Relaxed structures from a DFT study of Se on Si's site at the intrinsic stacking fault on (111) in SiC (F-43m)

They can include metastable forms, forms that only their symmetry keeps from distorting, and reference structures, such as a clean host or a free molecule. Many lattices were held, and may come from another functional. Learned potentials proposed many of the starting structures, and made any amorphous part.

A periodic cell with the fault and a point defect at one site (132 C, 1 Se and 131 Si atoms), relaxed in r2SCAN:
264
Lattice="9.2362 -5.3325 0 0 10.6651 0 0 0 27.6685" pbc="T T T"
C 4.619 -2.667 1.878
C 7.698 -2.667 1.879
C 0.001 0 1.878
C 3.08 0 1.878
C 6.159 -0.001 1.878
C 1.54 2.666 1.878
C 4.619 2.666 1.878
C 7.697 2.666 1.878
C 0.001 5.332 1.878
C 3.08 5.332 1.878
C 6.158 5.332 1.878
C 1.54 7.999 1.878
Si 6.159 -3.556 2.505
Si 1.54 -0.889 2.505
Si 4.619 -0.889 2.505
Si 7.698 -0.889 2.505
Si 0.001 1.777 2.505
Si 3.08 1.777 2.505
Si 6.158 1.777 2.505
Si 1.54 4.444 2.505
Si 4.619 4.443 2.505
Si 7.698 4.443 2.505
Si 0.001 7.11 2.505
Si 3.08 7.11 2.505
C 6.159 -3.556 4.39
C 1.54 -0.889 4.39
C 4.619 -0.889 4.39
C 7.698 -0.889 4.39
C 0.001 1.777 4.39
C 3.079 1.777 4.39
C 6.158 1.777 4.39
C 1.54 4.443 4.39
C 4.619 4.443 4.39
C 7.698 4.443 4.39
C 0.001 7.11 4.39
C 3.08 7.11 4.39
Si 7.698 -4.444 5.016
Si 3.079 -1.778 5.017
Si 6.158 -1.778 5.017
Si 1.54 0.888 5.017
Si 4.619 0.888 5.017
Si 7.698 0.888 5.016
Si 0.001 3.555 5.017
Si 3.08 3.555 5.017
Si 6.158 3.554 5.016
Si 1.54 6.221 5.017
Si 4.619 6.221 5.016
Si 0.001 8.887 5.017
C 7.697 -4.444 6.902
C 3.079 -1.778 6.902
C 6.158 -1.778 6.902
C 1.54 0.888 6.903
C 4.618 0.888 6.902
C 7.697 0.888 6.901
C 0 3.554 6.902
C 3.079 3.554 6.902
C 6.157 3.554 6.902
C 1.54 6.221 6.902
C 4.619 6.221 6.901
C 0 8.887 6.902
Si 4.618 -2.667 7.528
Si 7.698 -2.667 7.529
Si 0 0 7.529
Si 3.079 0 7.529
Si 6.158 -0.001 7.528
Si 1.54 2.666 7.529
Si 4.618 2.666 7.529
Si 7.697 2.665 7.527
Si 0 5.332 7.527
Si 3.079 5.332 7.527
Si 6.158 5.332 7.527
Si 1.54 7.999 7.529
C 4.618 -2.667 9.413
C 7.697 -2.667 9.414
C 0 0 9.414
C 3.079 0 9.415
C 6.157 0 9.413
C 1.539 2.666 9.414
C 4.617 2.666 9.414
C 7.697 2.666 9.412
C -0.001 5.332 9.411
C 3.079 5.332 9.412
C 6.157 5.333 9.411
C 1.539 7.999 9.414
Si 6.157 -3.555 10.039
Si 1.539 -0.888 10.041
Si 4.619 -0.89 10.039
Si 7.696 -0.889 10.039
Si 0 1.777 10.041
Si 3.078 1.777 10.041
Si 6.158 1.777 10.039
Si 1.539 4.444 10.037
Si 4.619 4.444 10.037
Si 7.696 4.443 10.037
Si -0.001 7.108 10.037
Si 3.079 7.109 10.039
C 6.156 -3.555 11.922
C 9.235 -3.555 11.927
C 1.538 -0.889 11.928
C 4.619 -0.89 11.924
C 7.696 -0.889 11.922
C 3.077 1.778 11.928
C 6.158 1.778 11.923
C 9.235 1.775 11.921
C 1.538 4.446 11.919
C 4.619 4.445 11.921
C 7.694 4.443 11.92
C 3.078 7.109 11.923
Si 3.078 3.563 12.546
Si 9.229 3.551 12.546
Si 6.16 -1.779 12.556
Si 1.535 0.891 12.561
Si 4.621 0.888 12.552
Si 7.696 0.887 12.556
Si -0.001 3.557 12.556
Si 6.156 3.555 12.556
Si 1.538 6.221 12.555
Si 4.619 6.222 12.556
Si 7.694 6.22 12.557
Si 3.081 8.885 12.552
C 6.16 -1.78 14.445
C 4.621 0.888 14.442
C 7.696 0.887 14.446
C 9.226 3.549 14.432
C 0.001 3.559 14.439
C 3.078 3.566 14.432
C 6.155 3.554 14.448
C 1.538 6.222 14.447
C 4.618 6.222 14.446
C 7.692 6.217 14.44
C 3.08 8.884 14.442
C 1.534 0.891 14.463
Si 3.081 1.79 15.031
Si 1.529 9.766 15.031
Si 9.217 -3.545 15.107
Si 4.622 -0.892 15.073
Si 7.699 -0.891 15.083
Si 6.162 1.778 15.081
Si 9.233 1.775 15.074
Si 1.534 4.444 15.075
Si 4.618 4.446 15.075
Si 7.693 4.447 15.076
Si 3.08 7.105 15.081
Si 6.159 7.108 15.083
C 9.145 -3.503 16.939
C 3.192 1.859 16.914
C 1.524 9.635 16.914
C 4.626 -0.895 16.961
C 7.692 -0.874 16.975
C 6.176 1.781 16.973
C 1.531 4.446 16.969
C 4.621 4.443 16.97
C 7.69 4.448 16.97
C 0.001 7.107 16.97
C 3.084 7.09 16.973
C 6.141 7.105 16.975
Si 7.707 -4.429 17.59
Si 6.165 -1.783 17.594
Si 9.227 -1.795 17.59
Si 4.658 0.871 17.615
Si 7.7 0.888 17.6
Si 9.191 3.536 17.603
Si 3.071 3.601 17.603
Si 6.156 3.555 17.599
Si 1.538 6.221 17.599
Si 4.62 6.217 17.6
Si 3.113 8.86 17.615
Se 1.965 0.642 17.795
C 6.155 -1.777 19.487
C 9.228 -1.769 19.486
C 4.631 0.896 19.501
C 7.698 0.893 19.489
C 3.072 3.553 19.487
C 6.155 3.557 19.487
C 9.234 3.561 19.487
C 1.535 6.221 19.487
C 4.615 6.216 19.489
C 7.685 6.223 19.486
C 3.078 8.871 19.501
C 1.514 0.902 19.666
Si 7.696 -2.666 20.115
Si 3.112 -0.02 20.136
Si 6.165 0 20.124
Si 9.232 0.004 20.115
Si 1.519 2.713 20.145
Si 4.621 2.668 20.122
Si 7.689 2.665 20.119
Si 3.075 5.338 20.119
Si 6.152 5.332 20.115
Si 9.184 5.325 20.146
Si 1.539 7.994 20.122
Si 4.621 7.99 20.124
C 4.622 -2.669 22.01
C 7.698 -2.668 22.005
C 3.092 -0.008 22.025
C 6.161 -0.004 22.01
C 1.542 2.671 22.022
C 4.617 2.667 22.007
C 7.695 2.665 22.006
C 0.001 5.333 22.006
C 3.078 5.333 22.006
C 6.157 5.33 22.006
C 9.232 5.327 22.022
C 1.538 7.998 22.007
Si 6.16 -3.557 22.635
Si 9.235 -3.555 22.638
Si 4.627 -0.894 22.645
Si 7.7 -0.891 22.635
Si 3.084 1.774 22.639
Si 6.157 1.775 22.633
Si 1.541 4.45 22.642
Si 4.617 4.444 22.634
Si 7.692 4.439 22.642
Si -0.001 7.11 22.634
Si 3.08 7.111 22.633
Si 1.544 9.773 22.639
C 6.16 -3.557 24.521
C 4.624 -0.892 24.528
C 7.7 -0.89 24.521
C 0.001 1.777 24.523
C 3.08 1.777 24.524
C 6.158 1.776 24.52
C 1.54 4.446 24.525
C 4.618 4.443 24.52
C 7.695 4.442 24.525
C 0 7.11 24.52
C 3.08 7.11 24.52
C 1.54 9.775 24.524
Si 7.698 -4.445 25.15
Si 3.081 -1.778 25.15
Si 1.541 0.887 25.149
Si 4.62 0.887 25.15
Si 7.698 0.887 25.147
Si 0.001 3.555 25.15
Si 3.08 3.555 25.149
Si 6.156 3.553 25.149
Si 1.54 6.223 25.149
Si 4.619 6.221 25.147
Si 0 8.886 25.149
Si 6.161 -1.78 25.151
C 7.698 -4.445 27.035
C 3.08 -1.778 27.035
C 6.16 -1.779 27.036
C 1.541 0.888 27.035
C 4.62 0.888 27.035
C 7.698 0.888 27.034
C 0.001 3.555 27.035
C 3.08 3.555 27.035
C 6.158 3.554 27.035
C 1.54 6.222 27.035
C 4.619 6.221 27.033
C 0.001 8.887 27.035
Si 4.62 -2.667 27.661
Si 7.699 -2.667 27.662
Si 0.001 -0.001 27.661
Si 3.08 -0.001 27.661
Si 6.159 -0.001 27.661
Si 1.541 2.666 27.661
Si 4.619 2.666 27.662
Si 7.697 2.666 27.661
Si 0.001 5.332 27.661
Si 3.08 5.333 27.661
Si 6.158 5.332 27.661
Si 1.54 7.999 27.661

A periodic cell with the fault and a point defect at one site (132 C, 1 Se and 131 Si atoms), relaxed in r2SCAN:
264
Lattice="9.2362 -5.3325 0 0 10.6651 0 0 0 27.6685" pbc="T T T"
C 7.694 -2.666 1.87
C 0 0 1.866
C 3.077 -0.002 1.868
C 6.154 0 1.866
C 9.233 0 1.87
C 1.537 2.666 1.868
C 4.617 2.666 1.868
C 7.697 2.667 1.87
C 3.077 5.329 1.866
C 6.158 5.333 1.87
C 1.538 7.996 1.87
C 4.617 7.996 1.87
Si 9.233 -3.555 2.489
Si 4.616 -0.891 2.489
Si 7.692 -0.887 2.49
Si 3.077 1.777 2.487
Si 6.157 1.778 2.489
Si 9.235 1.777 2.495
Si 1.536 4.444 2.489
Si 4.618 4.444 2.489
Si 7.699 4.445 2.491
Si 3.077 7.105 2.49
Si 6.156 7.109 2.495
Si 1.538 9.774 2.489
C 6.156 -3.555 4.384
C 9.232 -3.553 4.374
C 4.616 -0.893 4.374
C 7.688 -0.885 4.374
C 3.078 1.777 4.373
C 6.159 1.78 4.375
C 9.235 1.777 4.384
C 1.535 4.444 4.374
C 4.621 4.445 4.375
C 7.703 4.447 4.376
C 3.078 7.101 4.374
C 1.539 9.772 4.374
Si 7.698 -4.443 5.006
Si 6.155 -1.777 5.006
Si 9.225 -1.772 4.987
Si 1.533 0.885 4.987
Si 4.622 0.886 4.987
Si 7.694 0.889 5.006
Si 3.078 3.56 4.987
Si 6.165 3.56 4.989
Si 1.538 6.219 5.006
Si 4.617 6.219 5.006
Si 0.001 8.888 5.006
Si 3.077 8.876 4.987
C 7.697 -4.443 6.898
C 6.155 -1.778 6.898
C 9.22 -1.769 6.868
C 1.534 0.885 6.872
C 4.623 0.885 6.872
C 7.695 0.89 6.898
C 3.078 3.561 6.872
C 6.17 3.563 6.872
C 1.538 6.219 6.898
C 4.618 6.219 6.898
C 0.001 8.887 6.898
C 3.078 8.87 6.869
Si 3.079 -0.016 7.449
Si 1.526 2.674 7.449
Si 7.695 -2.665 7.52
Si -0.001 0 7.517
Si 6.157 0 7.518
Si 9.234 0 7.52
Si 4.628 2.672 7.452
Si 7.697 2.667 7.521
Si 3.078 5.333 7.518
Si 6.158 5.333 7.521
Si 1.539 7.997 7.52
Si 4.617 7.997 7.52
C 3.08 -0.094 9.308
C 1.459 2.715 9.308
C 4.692 2.709 9.316
C 7.695 -2.663 9.414
C 0.003 0.002 9.414
C 6.156 0.001 9.414
C 9.233 -0.001 9.414
C 7.697 2.67 9.415
C 3.079 5.331 9.414
C 6.161 5.331 9.415
C 1.542 7.996 9.414
C 4.616 7.996 9.414
Se 3.072 1.774 9.943
Si 6.157 -3.555 10.052
Si 9.213 -3.566 10.058
Si 4.641 -0.903 10.059
Si 7.698 -0.889 10.057
Si 6.18 1.766 10.061
Si 7.696 4.443 10.057
Si 1.538 4.47 10.058
Si 4.619 4.469 10.061
Si 0 7.11 10.052
Si 3.079 7.111 10.057
Si 1.519 9.762 10.058
C 6.16 -3.554 11.935
C 1.547 -0.876 11.939
C 4.616 -0.878 11.939
C 7.699 -0.888 11.939
C 0.014 1.778 11.939
C 6.149 1.777 11.941
C 1.548 4.436 11.939
C 4.614 4.437 11.941
C 7.698 4.444 11.939
C 0.002 7.111 11.935
C 3.08 7.112 11.939
C 3.084 1.78 12.393
Si 7.702 -4.441 12.577
Si 3.081 -1.772 12.581
Si 6.157 -1.775 12.577
Si 7.697 0.891 12.578
Si 0.006 3.554 12.581
Si 6.156 3.554 12.582
Si 1.541 6.22 12.577
Si 4.62 6.22 12.578
Si 0.005 8.89 12.577
Si 1.543 0.891 12.654
Si 4.621 0.89 12.655
Si 3.082 3.557 12.655
C 3.081 -1.771 14.472
C 6.163 -1.782 14.466
C 1.495 0.863 14.532
C 4.668 0.862 14.533
C 7.705 0.888 14.466
C 0.007 3.553 14.472
C 3.08 3.611 14.533
C 6.154 3.553 14.473
C 9.234 3.551 14.466
C 1.539 6.228 14.466
C 4.622 6.228 14.466
C 7.693 6.221 14.466
Si 3.082 1.779 15.048
Si 6.16 -3.554 15.098
Si 9.226 -3.558 15.124
Si 4.63 -0.897 15.125
Si 7.701 -0.889 15.1
Si 6.173 1.774 15.125
Si 7.697 4.443 15.1
Si 1.538 4.458 15.125
Si 4.623 4.458 15.125
Si 0.002 7.111 15.098
Si 3.081 7.113 15.1
Si 1.531 9.768 15.124
C 6.159 -3.555 16.99
C 9.23 -3.549 17.007
C 4.618 -0.899 17.008
C 7.695 -0.887 16.992
C 3.08 1.778 16.977
C 6.167 1.784 17.008
C 1.531 4.448 17.008
C 4.629 4.448 17.008
C 7.702 4.446 16.992
C 0.001 7.111 16.99
C 3.08 7.107 16.992
C 1.542 9.767 17.007
Si 7.697 -4.442 17.622
Si 6.159 -1.779 17.622
Si 9.232 -1.774 17.627
Si 1.546 0.892 17.611
Si 4.614 0.892 17.611
Si 7.7 0.89 17.622
Si 3.08 3.549 17.611
Si 6.164 3.558 17.627
Si 1.539 6.222 17.622
Si 4.621 6.222 17.622
Si 0.001 8.886 17.622
Si 3.08 8.882 17.627
C 6.16 -1.779 19.505
C 9.235 -1.776 19.509
C 1.541 0.889 19.499
C 4.619 0.889 19.499
C 7.7 0.888 19.505
C 3.08 3.555 19.499
C 6.161 3.556 19.509
C 1.54 6.223 19.505
C 4.62 6.223 19.505
C 7.696 6.22 19.505
C 0 8.886 19.505
C 3.08 8.885 19.509
Si 4.62 -2.666 20.131
Si 7.698 -2.667 20.131
Si 0.002 0 20.126
Si 3.08 0.001 20.125
Si 6.158 0 20.126
Si 1.541 2.666 20.125
Si 4.618 2.666 20.125
Si 7.698 2.665 20.131
Si 0.002 5.333 20.131
Si 3.08 5.331 20.126
Si 6.158 5.333 20.131
Si 1.54 7.999 20.131
C 4.619 -2.667 22.015
C 7.697 -2.667 22.015
C 0.001 -0.001 22.012
C 3.079 0 22.011
C 6.158 -0.001 22.012
C 1.54 2.665 22.011
C 4.618 2.665 22.011
C 7.698 2.665 22.015
C 0.001 5.332 22.015
C 3.079 5.332 22.012
C 6.158 5.332 22.015
C 1.539 7.998 22.015
Si 6.158 -3.556 22.638
Si 1.54 -0.889 22.636
Si 4.618 -0.889 22.636
Si 7.697 -0.889 22.636
Si 0.001 1.777 22.636
Si 3.079 1.777 22.634
Si 6.157 1.777 22.636
Si 1.54 4.443 22.636
Si 4.618 4.443 22.636
Si 7.698 4.443 22.636
Si 0 7.109 22.638
Si 3.079 7.109 22.636
C 6.157 -3.556 24.522
C 1.539 -0.89 24.521
C 4.618 -0.89 24.521
C 7.696 -0.889 24.521
C 0 1.777 24.521
C 3.079 1.777 24.519
C 6.157 1.777 24.521
C 1.539 4.443 24.521
C 4.618 4.443 24.521
C 7.697 4.443 24.521
C 0 7.109 24.522
C 3.079 7.108 24.522
Si 7.697 -4.444 25.144
Si 6.157 -1.778 25.144
Si 1.539 0.888 25.143
Si 4.617 0.888 25.143
Si 7.696 0.888 25.144
Si -0.001 3.554 25.144
Si 3.078 3.554 25.143
Si 6.157 3.554 25.144
Si 1.539 6.22 25.144
Si 4.618 6.22 25.144
Si 0 8.887 25.144
Si 3.078 8.886 25.144
C 7.696 -4.444 27.029
C 6.156 -1.778 27.029
C 9.235 -1.778 27.03
C 1.539 0.888 27.028
C 4.617 0.888 27.028
C 7.695 0.888 27.029
C 3.078 3.553 27.028
C 6.157 3.554 27.03
C 1.538 6.22 27.029
C 4.617 6.22 27.029
C 0 8.887 27.03
C 3.078 8.886 27.03
Si 7.695 -2.667 27.652
Si 0 0 27.65
Si 3.078 -0.001 27.651
Si 6.156 0 27.65
Si 9.234 0 27.652
Si 1.538 2.665 27.651
Si 4.617 2.665 27.651
Si 7.697 2.666 27.653
Si 3.078 5.331 27.65
Si 6.157 5.332 27.652
Si 1.538 7.997 27.652
Si 4.617 7.997 27.652

A periodic cell with the fault and a point defect at one site (132 C, 1 Se and 131 Si atoms), relaxed in r2SCAN:
264
Lattice="9.2362 -5.3325 0 0 10.6651 0 0 0 27.6685" pbc="T T T"
C 4.605 -2.659 1.874
C 7.682 -2.658 1.87
C 3.063 0.008 1.872
C 6.138 0.01 1.865
C 9.221 0.008 1.87
C 1.525 2.674 1.872
C 4.603 2.675 1.872
C 7.683 2.673 1.874
C 3.066 5.341 1.873
C 6.144 5.34 1.875
C 9.222 5.339 1.873
C 1.526 8.006 1.875
Si 6.145 -3.547 2.501
Si 9.221 -3.548 2.497
Si 4.603 -0.88 2.497
Si 7.675 -0.877 2.489
Si 3.064 1.786 2.498
Si 6.141 1.786 2.497
Si 9.223 1.784 2.501
Si 1.526 4.453 2.497
Si 4.603 4.452 2.5
Si 7.683 4.451 2.501
Si 3.065 7.117 2.501
Si 1.524 9.784 2.5
C 6.142 -3.546 4.388
C 9.218 -3.544 4.38
C 1.523 -0.879 4.387
C 4.599 -0.879 4.385
C 7.666 -0.871 4.365
C 3.062 1.787 4.385
C 6.139 1.789 4.385
C 9.221 1.786 4.388
C 1.521 4.454 4.38
C 4.601 4.453 4.388
C 7.682 4.452 4.389
C 3.063 7.118 4.39
Si 7.682 -4.433 5.014
Si 6.138 -1.767 5.008
Si 9.202 -1.757 4.985
Si 1.521 0.901 5.01
Si 4.601 0.898 5.006
Si 7.678 0.9 5.008
Si 3.058 3.564 5.01
Si 6.142 3.567 5.01
Si 9.22 3.562 5.015
Si 1.522 6.228 5.014
Si 4.604 6.231 5.015
Si 3.062 8.896 5.011
C 9.185 -1.747 6.842
C 7.684 -4.433 6.904
C 6.133 -1.767 6.897
C 1.523 0.903 6.901
C 4.606 0.896 6.902
C 7.675 0.905 6.897
C 3.058 3.559 6.902
C 6.144 3.567 6.904
C 9.222 3.564 6.903
C 1.524 6.227 6.904
C 4.602 6.229 6.903
C 3.061 8.895 6.905
Si 9.226 -5.321 7.529
Si 7.676 -2.648 7.522
Si 3.064 0.01 7.496
Si 6.151 0.004 7.528
Si 9.209 0.01 7.52
Si 1.471 2.703 7.491
Si 4.606 2.673 7.496
Si 7.685 2.676 7.529
Si 3.065 5.335 7.529
Si 6.144 5.344 7.526
Si 1.524 8.004 7.527
Si 4.603 8.004 7.529
C 1.238 2.834 9.273
C 7.633 -2.664 9.416
C 3.127 -0.096 9.41
C 0.002 0.013 9.417
C 6.165 -0.004 9.417
C 9.204 0.052 9.414
C 4.737 2.674 9.407
C 7.709 2.686 9.421
C 3.068 5.321 9.418
C 6.155 5.33 9.416
C 1.541 8.003 9.416
C 4.605 7.981 9.42
Si 9.184 -3.526 10.013
Si 7.699 -0.891 10.037
Si 9.234 1.798 10.045
Si 1.487 4.47 10.014
Si 7.7 4.452 10.046
Si 3.072 7.102 10.045
Si 6.138 7.105 10.046
Si 4.668 -0.926 10.063
Se 3.163 1.74 10.106
Si 6.219 1.753 10.062
Si 4.618 4.47 10.052
Si 1.514 9.765 10.053
C 1.556 -0.894 11.934
C 4.645 -0.911 11.945
C 7.714 -0.898 11.932
C 0.02 1.772 11.919
C 6.191 1.765 11.945
C 1.553 4.427 11.919
C 4.632 4.431 11.934
C 7.709 4.438 11.934
C 0.018 7.106 11.934
C 3.09 7.101 11.933
C 6.169 7.096 11.934
C 3.154 1.733 12.076
Si 7.712 -4.451 12.56
Si 6.182 -1.798 12.572
Si 4.692 0.846 12.611
Si 1.531 0.867 12.584
Si 7.728 0.877 12.573
Si 0.017 3.544 12.561
Si 6.179 3.544 12.572
Si 3.093 3.572 12.583
Si 1.553 6.21 12.56
Si 4.632 6.216 12.569
Si 0.01 8.878 12.568
Si 3.098 8.875 12.571
C 7.713 -4.452 14.455
C 3.095 -1.785 14.461
C 6.177 -1.79 14.463
C 1.554 0.881 14.464
C 4.655 0.868 14.488
C 7.718 0.878 14.463
C 0.016 3.546 14.456
C 3.093 3.546 14.464
C 6.172 3.545 14.461
C 1.555 6.211 14.454
C 4.632 6.212 14.458
C 0.015 8.88 14.458
Si 4.639 -0.906 15.104
Si 7.714 -0.899 15.094
Si 0.012 1.772 15.093
Si 3.102 1.764 15.092
Si 6.184 1.768 15.104
Si 1.55 4.436 15.093
Si 4.635 4.437 15.094
Si 7.712 4.437 15.09
Si 0.018 7.101 15.09
Si 3.092 7.1 15.09
Si 6.174 7.099 15.091
Si 1.554 9.765 15.094
C 1.551 -0.895 16.982
C 4.63 -0.9 16.989
C 7.708 -0.895 16.983
C 0.011 1.772 16.981
C 3.091 1.77 16.98
C 6.173 1.773 16.989
C 1.55 4.437 16.981
C 4.629 4.437 16.982
C 7.708 4.438 16.98
C 0.013 7.104 16.981
C 3.089 7.103 16.98
C 6.169 7.102 16.981
Si 7.707 -4.45 17.609
Si 6.169 -1.786 17.611
Si 1.55 0.883 17.608
Si 4.63 0.882 17.61
Si 7.71 0.883 17.611
Si 0.01 3.549 17.61
Si 3.089 3.549 17.608
Si 6.169 3.551 17.611
Si 1.55 6.215 17.609
Si 4.628 6.216 17.608
Si 0.01 8.882 17.608
Si 3.088 8.88 17.611
C 7.702 -4.447 19.492
C 6.163 -1.782 19.494
C 1.545 0.886 19.491
C 4.624 0.885 19.493
C 7.703 0.885 19.494
C 0.005 3.552 19.493
C 3.084 3.552 19.491
C 6.163 3.553 19.494
C 1.545 6.218 19.492
C 4.623 6.218 19.492
C 0.005 8.884 19.492
C 3.083 8.884 19.493
Si 4.622 -2.669 20.121
Si 7.702 -2.669 20.122
Si 0.005 -0.003 20.12
Si 3.083 -0.003 20.121
Si 6.163 -0.003 20.121
Si 1.544 2.664 20.12
Si 4.623 2.664 20.121
Si 7.701 2.664 20.121
Si 0.005 5.33 20.122
Si 3.083 5.33 20.12
Si 6.162 5.33 20.121
Si 1.543 7.996 20.121
C 4.618 -2.667 22.005
C 7.697 -2.667 22.005
C 0 0 22.005
C 3.079 0 22.005
C 6.158 0 22.005
C 1.54 2.666 22.005
C 4.618 2.666 22.005
C 7.697 2.666 22.005
C 0 5.332 22.005
C 3.079 5.332 22.005
C 6.158 5.332 22.005
C 1.539 7.998 22.005
Si 6.157 -3.555 22.633
Si 1.539 -0.889 22.633
Si 4.617 -0.889 22.632
Si 7.696 -0.889 22.633
Si -0.001 1.778 22.632
Si 3.078 1.778 22.632
Si 6.157 1.778 22.632
Si 1.539 4.444 22.632
Si 4.618 4.444 22.633
Si 7.697 4.444 22.633
Si -0.001 7.11 22.633
Si 3.078 7.11 22.633
C 6.153 -3.553 24.516
C 9.231 -3.553 24.516
C 1.535 -0.887 24.517
C 4.613 -0.886 24.516
C 7.692 -0.887 24.516
C 3.073 1.78 24.516
C 6.152 1.78 24.516
C 9.231 1.78 24.516
C 1.534 4.446 24.516
C 4.613 4.446 24.517
C 7.692 4.446 24.517
C 3.074 7.112 24.517
Si 7.691 -4.441 25.144
Si 3.073 -1.775 25.144
Si 6.152 -1.775 25.143
Si 9.231 -1.775 25.144
Si 1.534 0.891 25.144
Si 4.612 0.892 25.143
Si 7.691 0.892 25.144
Si 3.073 3.558 25.144
Si 6.152 3.558 25.144
Si 9.231 3.557 25.145
Si 1.534 6.224 25.144
Si 4.613 6.224 25.145
C 3.069 -1.773 27.03
C 6.147 -1.772 27.028
C 9.226 -1.773 27.028
C 1.529 0.894 27.029
C 4.607 0.895 27.027
C 7.687 0.894 27.028
C 3.069 3.56 27.029
C 6.148 3.56 27.03
C 9.227 3.559 27.03
C 1.53 6.226 27.029
C 4.609 6.226 27.03
C 7.687 6.226 27.029
Si 4.608 -2.661 27.657
Si 7.686 -2.661 27.655
Si 3.068 0.006 27.655
Si 6.145 0.007 27.652
Si 9.226 0.005 27.655
Si 1.529 2.672 27.655
Si 4.607 2.672 27.656
Si 7.687 2.671 27.657
Si 3.069 5.338 27.656
Si 6.148 5.338 27.657
Si 9.226 5.337 27.656
Si 1.53 8.004 27.657
